Q: What does DFT-r2SCAN give for monoclinic Tl2LiNa2Br5 (space group C2/m, no. 12)?
A: The formation energy from the elements is -1.51 eV per atom.

Q: What does r²SCAN+D3(BJ) give for orthorhombic Li2H4O2BrI (space group Pmm2, no. 25) (uniaxially strained by +0.5% along [001])?
A: The calculated E_gap is 4.50 eV.